{"formula": "trigonal NbHg2F6", "sg": "P-31m", "xc": "r2SCAN+rVV10", "unscreened Drude plasma energy [eV]": 3.09, "minimum Drude plasma frequency over polarization directions [eV]": 0.10, "first (lowest) plasmon energy [eV]": 1.73, "onset of interband transitions [eV]": 2.72, "transparency window width above the plasmon energy [eV]": 0.99, "solar-weighted absorptance of an optically thick sample [%]": 65}
{"formula": "trigonal ZnSr6Ba3", "sg": "P-3m1", "xc": "DFT-r2SCAN", "Ba 5d partial density of states at the Fermi level per eV per Ba atom": 0.70, "Sr 4d partial density of states at the Fermi level per eV per Sr atom": 0.47, "Zn 3d partial density of states at the Fermi level per eV per Zn atom": 0.003}
{"formula": "ZnMoTeO6", "sg": "P21212", "xc": "r2SCAN+rVV10", "occupation n_5p per Te atom": 1.8, "DOS-weighted average of E − E_VBM over occupied Te 5p states [eV]": -4.21, "occupation n_2p per O atom": 4.9, "DOS-weighted average of E − E_VBM over occupied O 2p states [eV]": -2.70}
{"formula": "hexagonal Cr9Ga3SrO19", "sg": "P6_3/mmc", "xc": "r2SCAN+U", "electron DOS effective mass [m0]": 3.0, "effective density of states at the conduction band edge at 300 K [cm⁻³]": 1.3e+20, "ΔE to next CB (same spin) [eV]": 0.00, "effective hole mass [m0]": 37, "hole DOS mass m_dh [m0]": 18, "VB effective density of states at 300 K [cm⁻³]": 2e+21}
{"formula": "trigonal Ti2CrTe6", "sg": "P-3m1", "xc": "r2SCAN+rVV10", "K_0 [GPa]": 35}
{"formula": "triclinic C36H26Cl2N2O8", "sg": "P-1", "xc": "r2SCAN + SOC", "valence-band spin splitting [meV]": 0.00, "valence-band linear Rashba/Dresselhaus spin-splitting coefficient [eV Å]": 0.00, "SOC-induced conduction-band spin splitting [meV]": 0.00, "conduction band spin splitting parameter α_c [eV Å]": 0.00}
{"formula": "HfNb2Al", "sg": "P21/m", "xc": "DFT-r2SCAN", "unscreened Drude plasma energy [eV]": 4.36, "minimum Drude plasma frequency over polarization directions [eV]": 2.71, "first (lowest) plasmon energy [eV]": 19.03, "plasmonic FOM (−Re ε/Im ε) at 633 nm": 0.17, "solar-weighted absorptance of an optically thick sample [%]": 38, "visible light transmission (VLT) through a 10 nm film [%]": 21}
{"formula": "tetragonal BiPd6Mn", "sg": "P4/mmm", "xc": "DFT-r2SCAN", "computed electronic band gap E_g with SOC included [eV]": 0.00}
{"formula": "monoclinic Co4Ti3As4", "sg": "Pm", "xc": "DFT-r2SCAN", "enthalpy of formation [eV atom⁻¹]": -0.61}
{"formula": "tetragonal C4H12Cl2CoN20", "sg": "P4nc", "xc": "r2SCAN+rVV10", "electron DOS effective mass [m0]": 17, "effective density of states at the conduction band edge at 300 K [cm⁻³]": 1.8e+21, "ΔE to next CB (same spin) [eV]": 0.00, "effective hole mass [m0]": 26, "hole DOS mass m_dh [m0]": 9.7, "VB effective density of states at 300 K [cm⁻³]": 7.6e+20}
{"formula": "tetragonal PdNi4Y2As3", "sg": "P-4m2", "xc": "DFT-r2SCAN", "imaginary part of the interband dielectric function at 0.5 eV": 67, "imaginary part of the interband dielectric function at 0.75 eV": 36, "imaginary part of the interband dielectric function at 1 eV": 31, "imaginary part of the interband dielectric function at 1.25 eV": 26, "imaginary part of the interband dielectric function at 1.5 eV": 22, "imaginary part of the interband dielectric function at 2 eV": 15}
{"formula": "C10H10N4PtS4", "sg": "P-1", "xc": "r2SCAN+rVV10", "electron DOS effective mass [m0]": 7.2, "effective density of states at the conduction band edge at 300 K [cm⁻³]": 4.9e+20, "energy separation to the next conduction band [eV]": 0.34, "effective hole mass [m0]": 30, "hole DOS mass m_dh [m0]": 13, "VB effective density of states at 300 K [cm⁻³]": 1.1e+21}
{"formula": "orthorhombic Mo2VTaB4", "sg": "Amm2", "xc": "DFT-r2SCAN", "Ta 5d partial density of states at the Fermi level per eV per Ta atom": 0.47, "V 3d partial density of states at the Fermi level per eV per V atom": 1.28, "Mo 4d partial density of states at the Fermi level per eV per Mo atom": 0.66, "B 2p partial density of states at the Fermi level per eV per B atom": 0.092}
{"formula": "hexagonal InSc4C2As", "sg": "P-6m2", "xc": "DFT-r2SCAN", "imaginary part of the interband dielectric function at 0.5 eV": 4.5, "imaginary part of the interband dielectric function at 0.75 eV": 9.2, "imaginary part of the interband dielectric function at 1 eV": 19, "imaginary part of the interband dielectric function at 1.25 eV": 17, "imaginary part of the interband dielectric function at 1.5 eV": 15, "imaginary part of the interband dielectric function at 2 eV": 13}
{"formula": "orthorhombic InCo5Sc12", "sg": "Immm", "xc": "DFT-r2SCAN", "plasma frequency [eV]": 1.30, "root-mean-square Fermi velocity [×10⁵ m/s]": 1.71, "interconnect figure of merit ρλ [×10⁻¹⁶ Ω m²]": 56.7, "lowest free-carrier plasma energy [eV]": 1.16, "maximum Drude plasma frequency [eV]": 1.55, "ρλ product along the best axis [×10⁻¹⁶ Ω m²]": 44.5}
{"formula": "SrTmNpO6", "sg": "P-31c", "xc": "DFT-r2SCAN", "remark": "4f levels left out", "ΔE_hull [meV/atom]": 93, "volumetric mass density [g/cm^3]": 6.83}